gas-phase oxidative addition RhCp + Cl2 → RhCpCl2 / ωB97X-D3(BJ) / molar reaction entropy ΔrS at T = 298 K and p = 1 bar -144.7 J/(mol K) / ZPE contribution to the enthalpy of reaction 9.6 kJ/mol
a-In-Zn-O (cation ratio In:Zn = 5:1), In atom (neighbours O at 2.14, 2.15, 2.16 and 2.26 Å; H at 1.79 Å; nearest metal Zn at 3.04 Å; 1.79 Å from the defect) at an O vacancy holding one H (charge +1; as H on metal; the missing O was bonded to 4 In; nearest metals In at 2.0 Å, In at 2.4 Å, In at 2.4 Å, In at 2.9 Å and In at 3.4 Å) / r²SCAN ΔSCF (remark: not checked against measurements; a learned potential made the glass; without the cell's charged background, about 0.2 eV higher per unit of positive charge) / ΔBE(In 3d) relative to the In mean in the defect-free film 0.18 eV
the reaction SiCH3* → CH3* + Si* on Si/Ti-terminated C54-TiSi2(131) (axes a < b < c) / RPBE//rev-vdW-DF2 / reaction barrier measured from the adsorbed reactant 0.71 eV
magnesium and molybdenum co-doped ZrO2, monoclinic P21/c polymorph, 6.25% and 6.25% of cation sites respectively, cell and ions relaxed to zero stress, single Zr28Mg2Mo2O64 SQS cell / r²SCAN+rVV10 / mean Z* of Mg 2.40 e / mean Z* of Zr 5.33 e / mean Z* of Mo 6.58 e / mean Z* of O -2.61 e
divanadium nitride (V2N) (P-31m), Ti in an interstitial position / DFT (r2SCAN) (remark: not checked against measurements; it pushes an atom of V off its site) / E_sol(Ti) vs. bulk Ti 4.69 eV
amorphous Si44O66 (SiOₓ, x = 1.5), reaction Si-O + NH3 → Si-NH2 + H-O of one molecule with one Si-O bond, in the pre-reactive complex for attack at Si in 4-fold O coordination, at a typical 1.63 Å bond to a leaving O that links 2 Si at an angle of 156° / r²SCAN+rVV10 (remark: the glass is a bond-switching model) / interatomic distance from the attacked Si center to the leaving-group O 1.63 Å / Si···N separation of the attacked centre and the guest molecule's N 3.28 Å / d(N_molecule–H_transferred) 1.02 Å / distance between the leaving O and the transferred H 2.55 Å
reaction of surface-bound Mo(NH2)Br4 with one hydrogen adatom that leaves Mo(NH2)Br3 and HBr adsorbed on the Mo/N-terminated (001) face of beta-phase Mo2N / rev-vdW-DF2 (remark: this method missed its lab check; the path's real top is probably higher; only an estimate, as no saddle converged) / Ea relative to separately adsorbed reactants 2.34 eV
ordered Hf0.5Zr0.5O2 (Pc), complex of Ga on the Hf site and N on the O site, polar orthorhombic phase, Hf and Zr in alternate (001) planes, charge +1, spin 1/2, on the O site with 2 Hf and 1 Zr at a mean 2.11 Å, about C1 symmetry, nucleus: Hf with 7 O at 2.08 to 2.30 Å, 3.07 Å from the atom with the most spin / PBEsol on HSE06 geometries (remark: the isotropic part lacks core polarization) / ¹⁷⁷Hf Fermi contact hyperfine interaction 24.9 MHz / axial part (A∥ − A_iso)/2 of the ¹⁷⁷Hf hyperfine tensor 2.73 MHz
Ti(CH3)2* + H* → Ti(CH3)* + CH4* on Ti5Si3(0001) (Si/Ti termination) / harmonic transition-state theory on RPBE//rev-vdW-DF2 (remark: the program warned about an electronic state; only an estimate, as no saddle converged) / 200 °C forward rate constant per site at unit coverages, log10(k/s⁻¹) -6.6 / 300 °C forward rate constant per site at unit coverages, log10(k/s⁻¹) -3.0 / 400 °C forward rate constant per site at unit coverages, log10(k/s⁻¹) -0.6 / log10 kb (s⁻¹ per site, unit coverages) at 300 °C 5.2
zirconium mononitride (ZrN) (Fm-3m), free-standing [100] nanowire (d = 1.03 nm), 32-atom Zr16N16 repeat unit, axial transport at 300 K / PBEsol + non-self-consistent spin-orbit coupling on rescaled r²SCAN geometries (remark: not checked against measurements) / conductance in the ballistic limit 10.4 G₀ / ballistic electrical conductance divided by cross-section area 0.977 ×10¹⁵ S/m² / Sharvin conductance per unit area relative to the bulk value 0.928 / ratio of electrical conductivity to that of the bulk for a common constant relaxation time 0.553
intermediate in the aqueous cleavage of the Si-Si bond of SiF3-SiH2PH2 (a cluster model of phosphorus-doped silicon) by water, 3 further explicit waters, in pure water, associative path; at this point: adduct / ωB97M-V/SMD//B3LYP-D4 / Wiberg bond index of the Si–Si bond to the leaving group 0.87 / IAO charge on the central Si atom 1.66 e / leaving-silicon IAO charge 0.27 e / WBI of the newly formed Si–O bond 0.66
hexafluoroacetylacetone (enol) adsorbed on Si(111), with one CH3 on each top Si atom, non-dissociative adsorption, θ = 0.87 nm⁻² / r²SCAN+rVV10 / Bader net charge on the adsorbed molecule or its fragments -0.04 e / adsorption-induced vacuum level shift 0.08 eV
Re solute at the Mo(110)∥BLG coincidence-lattice interface, one solute atom per 1.12 nm², matched at 16:22 surface cells, rotated by 6.2°, graphene strained by -0.1% and -2.6% / rev-vdW-DF2 (remark: the same calculation in r2SCAN missed its lab check; an idealized interface, with no sites tried inside the graphene) / ΔW_sep per solute atom (Rice-Wang), solute on the Mo fracture surface, negative for embrittlement 0.02 eV
gas-phase dissociative ionization e⁻ + Ti(MeCp)H3 → TiH3 + MeCp⁺ + 2 e⁻ / CCSD(T)//ωB97X-D3(BJ) (remark: not checked against measurements; some of this molecule's thresholds have a large triples correction; a ground state's spin is unsure) / thermodynamic energy threshold E_thr at 0 K 12.37 eV
a-Ga-Zn-O (cation ratio Ga:Zn = 1:2), O atom (bonded to 2 Ga and 2 Zn; 3.40 Å from the defect) at an O vacancy holding two H (charge +2; as one H on metal and a hydroxyl; the missing O was bonded to 2 Ga and 1 Zn; nearest metals Ga at 1.9 Å, Ga at 1.9 Å, Ga at 2.9 Å, Zn at 3.0 Å and Zn at 3.3 Å) / DFT (r2SCAN) (remark: not checked against measurements; a learned potential made the glass; without the cell's charged background, about 0.2 eV higher per unit of positive charge; with the core hole its sign may differ) / initial-state ΔBE(O 1s) vs. the O mean in the defect-free film 1.18 eV / O 1s binding energy shift without final-state effects, relative to the same atom in the absence of the defect 0.36 eV
TiN(001)–amorphous Al2O3–TiN(001) junction with O added at an areal density of 5.2 nm⁻², O atom (bonded to 1 Si at 1.71 Å and 2 Al at 2.00 Å; bonded to the added Si; 3.8 Å into the amorphous Al2O3 from the electrode's outer plane) at Si on Al's site (2.2 Å into the amorphous Al2O3 from the electrode's outer plane) in a stack / LAK ΔSCF on r²SCAN geometries (remark: atoms' shifts narrowly missed their lab check; one small model of the interface; the stack has a lower, rebuilt form; the oxide's binding energies are probably too high) / Fermi-level-referenced O 1s binding energy (calibrated with one measured line) 530.75 eV
rhombohedral lanthanum aluminum oxide (R-3c), Fe on the Al site, overall spin moment 5 μB when the defect charge is 0, 4 μB when it is -1 / HISS (remark: this method missed its lab check) / acceptor level (0/1-) above Ev 4.00 eV / acceptor level (0/1-) below Ec 2.16 eV
SiH2I2* → SiHI2* + H* on Mo3Si(110), Si-terminated, 3.0 CO nm⁻² precoverage, A = 1.35 nm² / harmonic transition-state theory on optB88-vdW//rev-vdW-DF2 (remark: the same calculation in rev-vdW-DF2 missed its lab check on clean surfaces' barriers) / log10 kb (s⁻¹ per site, unit coverages) at 300 °C 9.3 / log₁₀ of the reaction probability per gas-surface collision at 300 °C, without blocking by the layer 0.0
clean W(110) surface, N atom (bonded to 2 C and Zr) of intact adsorbed ZrCp(NMe2)3, θ = 0.88 nm⁻² / PBEsol ΔSCF on r²SCAN+rVV10 geometries (remark: not checked against measurements; partly dissociated, with a bond stretched by over 18%; the hole is probably overscreened in this small cell; a charge-transfer final state, so the main line may lie higher) / core-level N 1s binding-energy shift (relative to N bonded to 2 C and Zr in gaseous ZrCp(NMe2)3, a mean over 3 such atoms, after adding the adsorbate-free surface's work function) 0.10 eV
F⁻-induced Si–N bond scission in Si(OH)3-NHSiH3 (a cluster representing silicon nitride) in water, explicit solvation by 2 further H2O, 1 mol dm⁻³ etchant, by an associative mechanism / ωB97M-V/SMD//B3LYP-D4 (remark: this method missed its lab check) / ΔE_elec of the reactant complex vs. separated reactants -66.6 kJ/mol / electronic energy of the first transition state (Si-F bond formation) relative to the separated reactants -46.7 kJ/mol / electronic energy of intermediate 1 (adduct) referenced to the infinitely separated reactants -62.6 kJ/mol / electronic energy of the second saddle point (H transfer) relative to the separated-reactant asymptote -12.4 kJ/mol / electronic energy of the second intermediate (adduct) relative to the isolated reactants -23.4 kJ/mol / electronic energy of the third transition state (hydrogen transfer) with respect to the separated reactants -19.6 kJ/mol
InGaZnO4 (amorphous, quench rate = 3 K/ps), In atom (bonded to 5 O; 2.55 Å from the defect) at interstitial H (charge -1; as a hydroxyl; nearest metals Ga at 2.4 Å, Zn at 2.4 Å, In at 2.5 Å, In at 2.8 Å and Ga at 3.3 Å) / DFT (r2SCAN) (remark: not checked against measurements; a learned potential made the glass; it may ionize in a larger cell; metals trap two of the electrons, and in HSE06 such forms are almost never as stable as charge +1; includes a lasting rearrangement of the glass; without the cell's charged background, about 0.2 eV higher per unit of positive charge; with the core hole its sign may differ) / initial-state ΔBE(In 1s) vs. the In mean in the defect-free film 0.37 eV / In 1s binding energy shift without final-state effects, relative to the same atom in the absence of the defect -0.33 eV
indium- and vanadium-doped TiO2 anatase (1 In and 1 V in place of titanium in 16 formula units), most stable arrangement identified, P1 cell fully relaxed at 0 GPa, ideal anatase axis convention with a ≤ b / r²SCAN+rVV10 (remark: not checked against measurements; includes local shifts around the defects) / average Ti polar off-centering along a 0.006 Å / average polar displacement of Ti along b 0.005 Å / mean polar displacement Δ_Ti along c 0.020 Å
wurtzite AlN (P63mc), Mn on Al's site, charge +1, spin 3/2, about Cs symmetry, nucleus: Al with 4 N at 1.87 to 1.93 Å, 3.15 Å from the atom with the most spin, mean of 2 alike / hybrid DFT (HSE06) (remark: the isotropic part lacks core polarization) / smallest-magnitude principal component of A(²⁷Al) 7.89 MHz / intermediate-magnitude principal value of the ²⁷Al hyperfine tensor 8.13 MHz / largest-magnitude principal component of A(²⁷Al) 10.8 MHz
reaction TiCpCl3* → Ti(cyclo[CCHCHCHCH])Cl3* + H* on Al-terminated Al3Ti(110) precovered with 5.0 C2H5 per nm², A = 1.4 nm² / rev-vdW-DF2 (remark: this method missed its lab check on clean surfaces' barriers; the layer rearranges into a higher form than its reference, and a lower one may exist; it binds differently on the clean surface) / transition-state energy relative to that on the clean surface, both referenced to the gas phase 1.84 eV